Computed values

hydroxyl-covered hexagonal La2O3(0001) bearing 10.0 OH groups per square nanometer, O atom (in C6H17HfN2O; bonded to H and Hf, and to La of the surface; accepting an H bond from O) of the adsorbed product of the step O-Hf(NEtMe)3* + H2O → O-Hf(NEtMe)2(OH)* + HNEtMe (earlier: Hf(NEtMe)4 binds at O-H and loses NEtMe as HNEtMe), coverage 0.83 per nm² / r²SCAN ΔSCF on r²SCAN+rVV10 geometries (remark: not checked against measurements; one of several forms of this termination; the surface is metastable, as it has a lower form; the product may have lower forms; a little less sure, as it converged slowly) / core-level O 1s binding-energy shift (relative to O bonded to 2 H in gaseous H2O) -5.01 eV / final-state (screening) part of the O 1s shift (relative to O bonded to 2 H in gaseous H2O) -3.19 eV
AlN(10-10) with one NH2 on each surface Al atom and one H on each surface N atom, surface N atom (bonded to 2 H and Al, and to Mg of the adsorbate; donating an H bond to N; level with the adsorbate-free surface's top heavy atom) beside the adsorbed product of the step N-H* + MgCp2 → N-Mg(C5H5)* + CpH, coverage 1.08 per nm² / r²SCAN on r²SCAN+rVV10 geometries (remark: the product may have lower forms) / Bader charge of N (ground state) -1.65 e / Bader charge of N (with the core hole, counting its charge) -1.45 e
single In-for-Si substitution in the terminating Ni/Si plane of NiSi(010), axes b < a < c / RPBE on rescaled rev-vdW-DF2 geometries (remark: the same calculation in rev-vdW-DF2 missed its lab check on pure metals) / substitution energy (In taken from gaseous InH3 minus 3/2 H2, Si returned to solid Si) -1.96 eV / segregation energy (from the like site 5.0 Å deep, negative if this site is favored) -1.72 eV
ordered Mg0.25Zn0.75Se [No. 215], substitutional rhodium on the magnesium site (RhMg), an ordered alloy / HSE (remark: a charge may not be stable) / highest stable charge 2 e
the gas-phase dissociative electron attachment e⁻ + MoCl4(OH) → MoCl4⁻ + OH / CCSD(T)//ωB97X-D3(BJ) (remark: not checked against measurements; a large triples correction) / thermochemical threshold energy at 0 K -0.26 eV
the reaction HCOOH* → HCO* + OH* on Ir(111) precovered with 2.5 Me-amd per nm², 1.61 nm² cell, Me-amd: N,N'-dimethylacetamidinate / r²SCAN+rVV10//rev-vdW-DF2 (remark: the same calculation in rev-vdW-DF2 missed its lab check on clean surfaces' barriers) / activation barrier from the adsorbed reactant 0.20 eV / reverse activation barrier from the separately adsorbed products 0.18 eV
nickel monoaluminide (NiAl) [No. 221], fluorine-oxygen complex with each atom occupying its own nickel vacancy in an off-centre position, CsCl type structure, 108-site supercell, 4.52 Å apart, on lattice sites 4.96 Å apart, sharing no host neighbours, F beside 2 Al, O beside 4 Al and 1 Ni / RPBE on rescaled r²SCAN geometries (remark: not checked against measurements; may include binding to the vacancies beside the guests; the interaction reaches far, so further shells and periodic images may matter) / binding energy (positive if they attract) 0.178 eV
amorphous Ga-Zn oxide (Ga:Zn = 1:5), Zn atom (bonded to 4 O; 3.76 Å from the defect) at an O vacancy with one H 2.3 Å away (charge -1; as H on metal; the missing O was bonded to 1 Ga and 3 Zn; the metals nearest to the vacant site are Zn at 1.3 Å, Ga at 1.5 Å, Zn at 2.0 Å, Zn at 2.4 Å and Zn at 3.5 Å) / HSE06 on r²SCAN geometries (remark: such values missed their lab check; a learned potential made the glass; metals trap two of the electrons, and in HSE06 such forms are almost never as stable as charge +1) / quadrupole coupling C_Q of ⁶⁷Zn 27.5 MHz
atomic O adsorbed on Mo(321) precovered with 6.3 Br per nm², 1.11 nm² cell / rev-vdW-DF2 (remark: this method missed its lab check on clean surfaces) / formation energy (against H2O(g) and H2(g)) -1.40 eV / change in adsorption energy from the clean surface (positive if weaker) 0.42 eV
an adatom of In on free-standing monolayer GaSe / rev-vdW-DF2 / most stable charge with Fermi level in mid gap 1 e
the gas-phase insertion VCl4 + SiCl2 → V(SiCl3)Cl3 / ωB97M-V//ωB97X-D3(BJ) (remark: this method missed its lab check on transition metals' reaction enthalpies) / reaction enthalpy at 298 K -131.1 kJ/mol / Gibbs energy of reaction at 100 °C and 1 bar -68.5 kJ/mol / Gibbs energy of reaction at 200 °C and 1 bar -50.3 kJ/mol / Gibbs energy of reaction at 300 °C and 1 bar -32.0 kJ/mol / Gibbs energy of reaction at 400 °C and 1 bar -13.7 kJ/mol
Ti substituting for Ni at the coincidence interface of Si-terminated NiSi2(111) with O-terminated α-quartz SiO2(0001), one solute atom per 0.88 nm², matched at 7:4 surface cells, rotated by 19.1°, SiO2 strained by 2.4% and 2.4% / r²SCAN (remark: this method missed its lab check; an idealized interface, with no sites tried inside the SiO2; the partner has distorted; the two sides sheared, so it depends on the coverage; the conductor would break within itself first; the bare oxygen-rich face may have a lower form) / Rice-Wang change in the work of separation per solute atom (negative if embrittling) (solute on the NiSi2 fracture surface) -1.20 eV / change in the work of separation per area (solute on the NiSi2 fracture surface) -0.22 J/m²